DFT results

According to PBEsol, Ag1 Pd2 Y4 (R-3m, #166) has a c33 of 97.85 GPa, a c44 of 32.37 GPa, a Poisson's ratio from the Hill-averaged bulk and shear moduli of 0.366, a polycrystalline longitudinal sound velocity of 3.919 km/s, a transverse elastic wave velocity in the polycrystal of 1.803 km/s and a Debye temperature (elastic) of 210.2 K. According to r²SCAN, Co4ZnGa3 (P4/mmm) has a c33 of 292.2 GPa, a c44 of 132.0 GPa, a Poisson's ratio from the Hill-averaged bulk and shear moduli of 0.278, a polycrystalline longitudinal sound velocity of 6.021 km/s, a transverse elastic wave velocity in the polycrystal of 3.340 km/s and a Debye temperature (elastic) of 491.2 K. At the PBEsol level, Ca1 Ge1 Pt1 (P-62m, #189) shows a c33 of 150.0 GPa, a c44 of 48.23 GPa, a Poisson's ratio from the Hill-averaged bulk and shear moduli of 0.331, a polycrystalline longitudinal sound velocity of 4.060 km/s, a transverse elastic wave velocity in the polycrystal of 2.039 km/s and a Debye temperature (elastic) of 255.0 K. At the PBEsol level, Ga1 Sc1 Y1 (P4/nmm, #129) shows a c33 of 99.98 GPa, a c44 of 28.15 GPa and a Poisson's ratio from the Hill-averaged bulk and shear moduli of 0.352. According to PBEsol, MgPd6Ga8 (R-3) has a c33 of 249.5 GPa, a c44 of 33.48 GPa, a Poisson's ratio from the Hill-averaged bulk and shear moduli of 0.341, a polycrystalline longitudinal sound velocity of 4.668 km/s, a transverse elastic wave velocity in the polycrystal of 2.295 km/s and a Debye temperature (elastic) of 303.4 K. According to PBEsol, Al1 Ta1 Ti1 (P63/mmc, #194) has a c33 of 340.0 GPa, a c44 of 73.70 GPa, a Poisson's ratio from the Hill-averaged bulk and shear moduli of 0.257, a polycrystalline longitudinal sound velocity of 5.643 km/s, a transverse elastic wave velocity in the polycrystal of 3.226 km/s and a Debye temperature (elastic) of 421.2 K. According to PBEsol, zircon-type ScAsO4 (I41/amd, #141) has a c33 of 360.7 GPa, a c44 of 82.29 GPa, a Poisson's ratio from the Hill-averaged bulk and shear moduli of 0.300, a polycrystalline longitudinal sound velocity of 7.582 km/s, a transverse elastic wave velocity in the polycrystal of 4.051 km/s and a Debye temperature (elastic) of 594.4 K. At the PBEsol level, Ag4 Cu4 Rh1 (I4/mmm, #139) shows a c33 of 196.2 GPa, a c44 of 65.77 GPa, a maximum phonon frequency at Γ (simulation cell) of 217.6 cm-1, an alloy formation enthalpy from the I4/mmm parent compounds RhCu8 and RhAg8 of 96.79 meV/atom, a Poisson's ratio from the Hill-averaged bulk and shear moduli of 0.364 and a polycrystalline longitudinal sound velocity of 4.522 km/s. At the PBEsol level, Zr2Ge (P-62m) shows a c33 of 186.4 GPa, a c44 of 82.92 GPa, a Poisson's ratio from the Hill-averaged bulk and shear moduli of 0.269, a polycrystalline longitudinal sound velocity of 5.618 km/s, a transverse elastic wave velocity in the polycrystal of 3.159 km/s and a Debye temperature (elastic) of 387.2 K. According to PBEsol, Co2 Pt1 Ti1 (P4/mmm, #123) has a c33 of 383.4 GPa, a c44 of 191.5 GPa and a Poisson's ratio from the Hill-averaged bulk and shear moduli of 0.253. At the PBEsol level, Ga1 Ru5 Ti4 (P4/mmm, #123) shows a c33 of 426.8 GPa, a c44 of 89.76 GPa, a Poisson's ratio from the Hill-averaged bulk and shear moduli of 0.292, a polycrystalline longitudinal sound velocity of 6.478 km/s, a transverse elastic wave velocity in the polycrystal of 3.513 km/s and a Debye temperature (elastic) of 484.4 K. As measured, CaRuO3 (orthorhombic distorted perovskite, Pnma) has a Debye temperature of 370 K (ceramic, calorimetric, from T^3 term, 3-10 K, thermal-relaxation calorimetry). According to r²SCAN, CaRuO3 (P6322) has a c33 of 382.1 GPa, a c44 of 56.63 GPa, a Poisson's ratio from the Hill-averaged bulk and shear moduli of 0.297, a polycrystalline longitudinal sound velocity of 6.402 km/s, a transverse elastic wave velocity in the polycrystal of 3.439 km/s and a Debye temperature (elastic) of 482.8 K. At the r²SCAN level, Ca1 O8 P2 Sr2 (R-3m, #166) shows a c33 of 220.8 GPa, a c44 of 45.13 GPa, a Poisson's ratio from the Hill-averaged bulk and shear moduli of 0.284, a polycrystalline longitudinal sound velocity of 6.398 km/s, a transverse elastic wave velocity in the polycrystal of 3.515 km/s and a Debye temperature (elastic) of 503.8 K. At the HISS level, Mg2RhAl3 (R-3m) shows a c33 of 239.7 GPa, a c44 of 75.27 GPa and a Poisson's ratio from the Hill-averaged bulk and shear moduli of 0.229. At the PBEsol level, YTaN2 (P63/mmc) shows a c33 of 521.2 GPa, a c44 of 182.9 GPa, a Poisson's ratio from the Hill-averaged bulk and shear moduli of 0.228, a polycrystalline longitudinal sound velocity of 6.902 km/s, a transverse elastic wave velocity in the polycrystal of 4.095 km/s and a Debye temperature (elastic) of 592.7 K. According to PBEsol, C3 S1 Ti4 (P63/mmc, #194) has a c33 of 418.0 GPa, a c44 of 186.1 GPa and a Poisson's ratio from the Hill-averaged bulk and shear moduli of 0.201. According to PBEsol, TiNbGe (P4/nmm) has a c33 of 332.1 GPa, a c44 of 76.74 GPa, a Poisson's ratio from the Hill-averaged bulk and shear moduli of 0.306, a polycrystalline longitudinal sound velocity of 6.051 km/s, a transverse elastic wave velocity in the polycrystal of 3.200 km/s and a Debye temperature (elastic) of 422.9 K. According to r²SCAN, Ir3 V1 (P63/mmc, #194) has a c33 of 694.7 GPa, a c44 of 168.0 GPa, a Poisson's ratio from the Hill-averaged bulk and shear moduli of 0.255, a polycrystalline longitudinal sound velocity of 5.735 km/s, a transverse elastic wave velocity in the polycrystal of 3.287 km/s and a Debye temperature (elastic) of 453.5 K. According to PBEsol, Mg1 Pd4 Sc2 Sn1 (R-3m, #166) has a c33 of 210.1 GPa, a c44 of 35.95 GPa, a Poisson's ratio from the Hill-averaged bulk and shear moduli of 0.350, a polycrystalline longitudinal sound velocity of 4.769 km/s, a transverse elastic wave velocity in the polycrystal of 2.288 km/s and a Debye temperature (elastic) of 299.1 K. At the PBEsol level, N1 Ti1 V2 (P4/nmm, #129) shows a c33 of 380.4 GPa, a c44 of 59.50 GPa, a Poisson's ratio from the Hill-averaged bulk and shear moduli of 0.330, a polycrystalline longitudinal sound velocity of 7.619 km/s, a transverse elastic wave velocity in the polycrystal of 3.839 km/s and a Debye temperature (elastic) of 569.8 K. According to PBEsol, In1 Mg1 N2 Ti4 (P-6m2, #187) has a c33 of 232.8 GPa, a c44 of 79.16 GPa, a Poisson's ratio from the Hill-averaged bulk and shear moduli of 0.226, a polycrystalline longitudinal sound velocity of 6.787 km/s, a transverse elastic wave velocity in the polycrystal of 4.038 km/s and a Debye temperature (elastic) of 549.3 K. At the PBEsol level, Al3 Pd2 Pt1 Zr3 (P-62m, #189) shows a c33 of 171.0 GPa, a c44 of 75.36 GPa, a Poisson's ratio from the Hill-averaged bulk and shear moduli of 0.378, a polycrystalline longitudinal sound velocity of 5.048 km/s, a transverse elastic wave velocity in the polycrystal of 2.239 km/s and a Debye temperature (elastic) of 290.2 K. According to PBEsol, SrRu2GeAs (I4mm) has a c33 of 118.6 GPa, a c44 of 60.56 GPa, a Poisson's ratio from the Hill-averaged bulk and shear moduli of 0.237, a polycrystalline longitudinal sound velocity of 4.827 km/s, a transverse elastic wave velocity in the polycrystal of 2.835 km/s and a Debye temperature (elastic) of 352.9 K. According to r²SCAN, CuCdHgAlSe4 (I-4) has a c33 of 74.68 GPa, a c44 of 29.85 GPa, an alloy formation enthalpy from the I-4 parent compounds CuHg2AlSe4 and CuCd2AlSe4 of 0.086 meV/atom, a Poisson's ratio from the Hill-averaged bulk and shear moduli of 0.342, a polycrystalline longitudinal sound velocity of 3.854 km/s and a transverse elastic wave velocity in the polycrystal of 1.890 km/s.